DFT results

[r²SCAN+rVV10] Ni6In2C [Fm-3m], V_C^0, 36-site supercell, all Δμ = 0 relative to the elemental phases: ΔE_f = 0.54 eV
[DFT-PBEsol] Ba2SrHf2O7 [I4/mmm], Ca_Ba, 1 in every 4 substituted: calculated widest band gap in the vicinity of the Fermi level = 3.597 eV, calculated HOMO-LUMO energy gap ΔE_HL = 3.597 eV
[DFT-PBEsol] CrB-type ScSi, Be_Si, 1 in every 14 substituted: electronic density of states near the Fermi level (within about 0.4 eV) = 0.557 states/eV per atom
[MACE-MPA-0 (machine-learned potential)] Fe2Ni12AlGa [I4/mmm]: cell volume per atom = 11.3 Å^3/atom
[DFT-r2SCAN] InBNP(010) slab [Cm], 7.5-Å-thick slab (remark: doubtful: the cells may differ in a second way, such as a distortion that only some of them made, so their differences needn't come from the stated change): γ_surf = -0.24 J/m2
[DFT-PBEsol] Y2S3(010) slab [Pnma], 7.7-Å-thick slab: ionisation energy = 5.75 eV
[DFT-PBEsol] Hf2RuPdBi2(010) slab [I-42d], 9.0-Å-thick slab: γ_surf = 1.46 J/m2
[DFT-r2SCAN] Sr2ScO3F [P4/nmm], V_F^0, 28-site supercell, all Δμ = 0 relative to the elemental phases: ΔE_f = 6.55 eV
[HISS] RuNi5 [Pmmn], (010) surface, 15.0 Å film (remark: doubtful: it includes the strain energy of another functional's geometry): γ_surf = 1.52 J/m2
[DFT-PBEsol] Ga2B3P5 [Cm]: formation energy = -0.26 eV/atom
[DFT-r2SCAN] CrPdAg2 [P4/mmm]: C13 = 98.54 GPa, C33 = 156.4 GPa, C44 = 62.62 GPa, maximum spin magnetic moment on a single atom = 3.970 μB, Poisson's ratio (Voigt–Reuss–Hill average) = 0.336, longitudinal acoustic velocity (polycrystalline average) = 4.287 km/s
[DFT-r2SCAN] Li3Ag4Au4 [Cm]: mean nearest-neighbour (NN) distance of gold for a coordination number of 12 = 2.855 Å, mean nearest-neighbour (NN) distance of silver for a coordination number of 12 = 2.857 Å
[DFT-r2SCAN] Al8C3N4 [R-3m], Mg_Al (next to 3 C), 1 in every 24 substituted: energy of substitution = 3.07 eV
[DFT-r2SCAN] ordered InP0.25Sb0.75 [R3m]: lattice constant a = 4.523 Å, unit-cell parameter c = 44.38 Å
[SCAN+rVV10] InGaSSe(110) slab [Pmn21], 11.8-Å-thick slab (remark: doubtful: it includes the strain energy of another functional's geometry): γ_surf = 0.45 J/m2
[PBEsol+DMFT] NaCrF6 [Fm-3m]: highest long-lived on-site d-electron moment in the paramagnetic (PM) phase = 0.983 μB, largest unscreened (instantaneous) d-shell local moment = 1.651 μB
[DFT-HSE06] Pt4Ni4Ge5Si3 [Cm], Fe substituting for Ni (next to 3 Ge and 3 Si), 1 in 8: electronic density of states near the Fermi level (within about 0.4 eV) = 0.225 states/eV per atom
[DFT-HSE06] Ti3CoSi2 [Pnnm]: calculated band gap = 0.00 eV
[DFT-r2SCAN] MgCd2Se3 [Imm2]: cell volume per atom = 27.9 Å^3/atom
[DFT-PBEsol] Pb3Zn2S2Te3 [Cm], (010) surface, 6.1 Å film: calculated minimum direct band gap = 0.457 eV
[OFR2] Ge4SiC [I-4m2], Sb_Ge (next to 2 C and 2 Ge), 1 in every 20 substituted: electronic density of states near the Fermi level (within about 0.4 eV) = 0.140 states/eV per atom
[DFT-r2SCAN] Y2IrGa3 [P63/mmc]: electronic density of states near the Fermi level (within about 0.4 eV) = 0.428 states/eV per atom
[DFT-HSE06] Nb2W5(0001) slab [R-3m], 12.9-Å-thick slab: electron work function = 4.27 eV
[PBEsol+DMFT] Mn6Al11Tl [Amm2], middle pair (remark: not the ground state): highest long-lived on-site d-electron moment in the paramagnetic (PM) phase = 2.289 μB, largest unscreened (instantaneous) d-shell local moment = 2.805 μB